DFT results

alpha-quartz silica (P3_221, No. 154), complex of a B dopant on a Si site and a N dopant on an O site, charge -1, spin 1/2, about C1 symmetry, nucleus: B with 3 O at 1.47 Å and 1 N at 1.53 Å, part of the defect, 1.53 Å from the atom with the most spin / HSE06 hybrid DFT (remark: in a test radical the isotropic part was over 25% off the all-electron value) / smallest-magnitude ¹¹B A-tensor principal component -16.4 MHz / intermediate-magnitude principal value of the ¹¹B hyperfine tensor -24.0 MHz / largest-magnitude principal value of A(¹¹B) -26.3 MHz / core polarisation term of the ¹¹B isotropic HFCC 1.97 MHz
amorphous Si2N2O with one added Ga atom, in the +1 charge state, mean over the most stable site of each cell / r2SCAN meta-GGA (remark: a learned potential made the glass; the guest binds to a flaw of the glass in some cells) / Bader charge on the Ga atom 1.26 e / total magnetic moment 0 μ_B
[Ru(NH3)5(H2O)]³⁺(aq) + NH3(aq) ⇌ [Ru(NH3)6]³⁺(aq) + H2O / ωB97M-V/SMD//B3LYP-D4 with 12 explicit outer waters (remark: this method missed its lab check; the method's mean absolute error on like measurements is 1.8 log units) / log stability constant (log₁₀ K) at 25 °C 6.1 / standard-state reaction Gibbs free energy (25 °C) -35.1 kJ/mol
yttrium–gallium co-doped tetragonal Hf0.5Zr0.5O2 (P42/nmc), on 3.12% and 3.12% of cation sites respectively, with 1.56% of O sites vacant as compensation, stress-free, Hf15Zr15YGaO63 SQS supercell, one configuration / DFT-LDA (remark: not checked against measurements) / calculated Eg (counting any defect levels) 4.1 eV
the reaction Ti(N(CH3)2)3(Cp)* + H* → Ti(N(CH3)2)2(Cp)* + HN(CH3)2* on Al-terminated Al3Ti(110) / rev-vdW-DF2 (remark: this method puts whole depositions too far uphill) / reaction energy at infinite separation of the adsorbed species -1.39 eV
2H-MoS2 (space group P63/mmc) doped with 2.3×10²¹ cm⁻³ nitrogen occupying 6.25% of the sulfur sites, bulk layered material, neutral dopants in a periodic supercell, r2SCAN+rVV10 lattice constants of the pristine host / r2SCAN+rVV10 (remark: not checked against measurements) / mean stress-free linear lattice strain -0.413 % / eigenstrain along the c axis -0.371 % / in-plane lattice strain (⊥ c) on relaxing the cell -0.433 % / dopant lattice expansion coefficient β = (Δa/a)/N -1.79 Å³ / calculated shift in band-gap energy when only the dopants' lattice strain is included -0.012 eV
gas-phase abstraction TaH3Cp2 + H → TaH2Cp2 + H2 / PW6B95-D3(BJ)//ωB97X-D3(BJ) (remark: the same calculation in ωB97M-V missed its lab check on transition metals' reaction enthalpies; strong spin-orbit coupling is left out) / enthalpy change of the reaction at 298 K -167.9 kJ/mol
diamond (carbon), Hg substitutional, net spin moment: 1 μB for charge -1, 0 μB for charge -2 / r2SCAN meta-GGA (remark: the carrier changes its orbital on the way; such barriers missed their lab check, and real ones can be far lower) / Marcus electron-capture barrier, q = -1 1.99 eV
CHC adsorbed on Co/Si-terminated CoSi2(110) / rev-vdW-DF2 (remark: this method missed its lab check) / ΔEf [CH4(g)/H2(g) reference] 3.12 eV
lone antimony atom on a free-standing one-layer 1H-WS2 membrane with one vacant S column (two S atoms missing) / rev-vdW-DF2 on r2SCAN+rVV10 geometries (remark: the same calculation in r2SCAN+rVV10 missed its lab check) / energy at the top of the pass-through barrier, relative to the atom far from the sheet 1.82 eV / transition-state energy for passing through the sheet, relative to an adatom on the pristine sheet 2.11 eV
a shorted capacitor of polar (Pca21) ZrO2 (001) between Hf-ended HfN(111) electrodes, 8 cation planes thick, rock-salt HfN strained to fit the film, abrupt single-domain model, polarization counted from cubic fluorite, planes counted from the interface that the polarization points away from / r2SCAN+rVV10 (remark: not checked against measurements) / out-of-plane polar cation–anion displacement δz in cation plane 2 0.20 angstrom / out-of-plane polar cation–anion displacement δz in cation plane 3 0.23 angstrom / out-of-plane polar cation–anion displacement δz in cation plane 4 0.24 angstrom / out-of-plane polar cation–anion displacement δz in cation plane 5 0.24 angstrom / out-of-plane polar cation–anion displacement δz in cation plane 6 0.23 angstrom / out-of-plane polar cation–anion displacement δz in cation plane 7 0.21 angstrom
Si(111) surface with each topmost Si atom bonded to one H atom, etch step (*Si)SiH2(OH) + H2O(g) → *SiH + SiH2(OH)2(g) (H2O breaking the last Si-Si back bond), 1.15 nm² slab model / r2SCAN+rVV10 / zero-point energy correction to the barrier relative to the adsorbed reactant -0.01 eV / ZPE(TS) − ZPE(separated reactants) 0.07 eV / zero-point vibrational energy (ZPVE) correction to the pre-reaction adsorption energy 0.07 eV / vibrational zero-point energy of the separated products relative to that of the separated reactants 0.00 eV
SiBrCH3* dissociation into CH3* + SiBr* on the silicon-terminated (210) surface of TiSi (b < c < a setting) / optB88-vdW//rev-vdW-DF2 (remark: not checked against measurements) / reaction energy at infinite separation of the adsorbed species 0.70 eV
intermediate in the gas-phase exchange of ligands between RuOF4 and AlCl3 to give RuOClF3 and AlCl2F, singlet, with both the reactant and the product bonds / PBE0-D3(BJ)//ωB97X-D3(BJ) (remark: not checked against measurements) / 298 K enthalpy referenced to the isolated reactants -113.1 kJ/mol
amorphous-phase In2O3, O atom (bonded to 4 In; 3.09 Å from the defect) at interstitial H (charge -1; as H on metal; nearest metals In at 1.9 Å, In at 2.0 Å, In at 2.8 Å, In at 2.8 Å and In at 3.3 Å) / r2SCAN meta-GGA (remark: not checked against measurements; a learned potential made the glass; usually not the lowest form at this charge; without the cell's charged background, about 0.2 eV higher per unit of positive charge; with the core hole its sign may differ) / initial-state chemical shift of the O 1s binding energy from its mean in the defect-free film 0.34 eV / initial-state ΔBE(O 1s) vs. the same atom without the defect 0.14 eV
SiH2Br2(ads) on TiSi2(021) (C49 structure, Si termination, a < c < b) / rev-vdW-DF2 (remark: some starts fell apart, so it may be short-lived) / d_Br–Si of the adsorbed species 2.23 angstrom / longest intra-adsorbate Si-H bond length 1.49 angstrom
amorphous Si3N4 surface with 4.3 NH2 and 4.3 NH groups per nm², surface N atom (bonded to H and Si, and to C of the adsorbate; donating an H bond to N; 0.6 Å below the adsorbate-free surface's top heavy atom) beside reacted hexafluorobutadiene (split into C4F5 (on N) and F (on Si)), surface coverage 0.86 nm⁻² / PBEsol ΔSCF on r2SCAN+rVV10 geometries (remark: its lab check passed, but had no case like this; one small patch, and a learned potential made the glass; the surface is metastable, as it has a lower form; other products may be lower) / BE(N 1s) relative to E_vac of the surface prior to adsorption (single-line experimental calibration) 402.69 eV / N 1s core-level shift with respect to the substrate line 1.52 eV
the reactant complex of the gas-phase ligand exchange TiBr4 + SiH3N(CH3)2 → Ti(N(CH3)2)Br3 + SiH3Br, singlet / ωB97X-D3(BJ) / d(Si–Br) for the bond formed by the reaction 3.25 angstrom / bond order (Mayer) of the Si–Br bond formed on going from reactants to products 0.06
antipolar Pbca phase of HfO2 with Ba substituted on 3.12% of the cation sites and 1.56% of the O sites vacant for charge compensation, epitaxial constraint: polar phase (001), biaxial strain +2%, orientation of lowest energy for this phase, 1 SQS, Hf31BaO63 / HSE06 on r2SCAN+rVV10 geometries (remark: not checked against measurements) / calculated Eg (counting any defect levels) 5.8 eV
reduced-density amorphous InGaZnO4 (ρ = 5.53 g cm⁻³), Ga atom (bonded to 4 O; 3.72 Å from the defect) at interstitial H (charge -1; as H on metal; nearest metals Zn at 1.8 Å, In at 1.9 Å, Ga at 2.6 Å, Zn at 2.7 Å and Ga at 3.4 Å) / HSE06 on r2SCAN geometries (remark: such values missed their lab check; a learned potential made the glass; usually not the lowest form at this charge) / ⁷¹Ga C_Q 15.2 MHz
cubic Al2Lu (Fd-3m, No. 227), Lu_Al–Al_i defect pair, most stable of the geometries considered / r2SCAN meta-GGA / relaxation volume in a 96-site supercell 40.7 Å³
reaction SiH3I* → SiH3* + I* on Si-terminated ZrSi2(021) (axes c < a < b) / optB88-vdW//rev-vdW-DF2 (remark: not checked against measurements) / reaction energy at infinite separation of the adsorbed species -1.73 eV
layered Sr-doped Pca2₁ HfO2, Sr on 6.25% of cation sites filling adjacent cation planes ⊥ b in turn, with compensating vacancies on 3.12% of O sites, fully relaxed Hf30Sr2O62 supercell / DFT-LDA (remark: not checked against measurements) / a 5.204 angstrom / cell length b 4.983 angstrom / unit-cell dimension along the c axis 5.045 angstrom
the reaction CHNH2* → NH2* + CH* on Ru/Si-terminated CsCl-type RuSi(110) / RPBE//rev-vdW-DF2 (remark: not checked against measurements) / reaction energy at infinite separation of the adsorbed species 0.34 eV